[WC] La2MgBaO5 (Immm): formation energy from the elements = -3.3 eV per atom
[r²SCAN] Ru2CoAl3 (P4/nmm) (remark: doubtful: it includes the strain energy of another functional's geometry): formation energy from the elements = -0.7 eV per atom
[HSE06] Mn3P (I-4), (100) surface, 8.8 Å film: net magnetic moment μ = 2.4 μ_B/atom
[r²SCAN] CuAg4La5 (P4/mmm), (101)-oriented surface, slab thickness = 7.2 Å: D(E) averaged from about 0.2 eV below to about 0.2 eV above E_F = 1.129 states/eV per atom
[r2SCAN+SOC] LaPtAuAl2 (P4/nmm), (100) surface, 8.7 Å film: D(E) averaged from about 0.2 eV below to about 0.2 eV above E_F = 0.607 states/eV per atom
[GGA-PBEsol] Sn3In (P63/mmc), (0001)-oriented surface, slab thickness = 8.2 Å: surface energy γ = 0.5 J/m2
[r²SCAN] Co10ZrLa (Pmmm), neutral H_i center, 24 atoms per supercell: D(E) averaged from about 0.4 eV below to about 0.4 eV above E_F = 0.938 states/eV per atom, electron spin polarization in an energy window around E_F = -65.95 %, net spin magnetization integrated over the cell = 29.19 Bohr magnetons, highest spin moment of any atom = 1.735 Bohr magnetons
[r²SCAN] K2CaSnO4 (P2/m), neutral Ca-on-K antisite (site 2 of 2), 32-atom cell, from the pure elements: E_form = -1.0 eV
[GGA-PBEsol] ZrCuCsSe3 (Cmcm), Br_Se center (6-fold site), 1 out of 18 (remark: doubtful): net spin magnetization integrated over the cell = 0.310 Bohr magnetons, highest spin moment of any atom = 0.061 Bohr magnetons
[LDA] PbCd3Se2Te2 (Cm), As substituting for Te (next to 4 Cd), 1 in 8 (remark: doubtful: it includes the strain energy of another functional's geometry): substitutional energy = 1.2 eV
[r2SCAN+D4] InKSbH (R3m), neutral V_Sb center, 52 atoms per supercell (remark: doubtful): net spin magnetization integrated over the cell = 0.500 Bohr magnetons, highest spin moment of any atom = 0.009 Bohr magnetons
[rev-vdW-DF2] ZrSe5 (Cmcm), free-standing 2D crystal, 1L (remark: doubtful): electron work function = 5.2 eV
[vdW-DF-cx] Sr2TeBr2 (P-3m1), Se_Br center, 1 out of 12: net spin magnetization integrated over the cell = 1 Bohr magnetons, highest spin moment of any atom = 0.613 Bohr magnetons
[r²SCAN] In2ZnPd4Sc (Immm): formation energy from the elements = -0.7 eV per atom
[LDA] InPd3 (Pm-3m), Nb_In center, 1 out of 8: D(E) averaged from about 0.4 eV below to about 0.4 eV above E_F = 0.624 states/eV per atom
[HSE06] BiLaRb2Se4 (P2/m), Ge_Bi center, 1 out of 4: substitutional energy = 1.8 eV